| Compound | Symmetry | Method | Result |
|---|---|---|---|
| Tl₂Au₄S₃ | #59 | r²SCAN | distance to the next valence band 0.07 eV |
| Sr₂Pd₄AuSb₃ | #115 | r²SCAN | density 8.46 g/cm³ |
| InGeF₅ | #71 | r²SCAN | hole density of states mass 3.2 m_e; effective density of valence states at 300 K 1.4e+20 per cm³; distance to the next valence band 2.35 eV |
| TaW5Mo6 | Immm | r²SCAN | nearest neighbours (W–Mo) 2.72 Å; nearest neighbours (Ta–Mo) 2.75 Å |
| Rb₃Hg₂MnCl₉ | #164 | r2SCAN+U+rVV10 shifted to the HSE06 gap | refractive index at long wavelengths 1.90; electronic permittivity 3.61; refractive index at 589 nm 2.01; birefringence at long wavelengths 0.007; birefringence at 589 nm 0.032; onset of direct absorption at 1 per μm 2.55 eV |
| Cu₂CmO₄ | #88 | r2SCAN+U | volume 11.5 Å³/atom |
| C₁₂H₁₈Mn₃N₄O₁₈ | #2 | r2SCAN+U+rVV10 shifted to the HSE06 gap | refractive index at 589 nm (at 29° from a) 1.53; refractive index at 589 nm (at 10° from c) 1.84; refractive index at 589 nm (at 33° from b) 1.89 |
| C₁₇H₁₁NO | #7 | r2SCAN+rVV10 shifted to the HSE06 gap | refractive index at 589 nm (at 16° from a) 1.70; refractive index at 589 nm (along b) 2.03; refractive index at 589 nm (at 17° from c) 3.32 |